Calculated properties

NaNd₂RuO₆ [P2₁/c] by r2SCAN meta-GGA => bulk modulus 126 GPa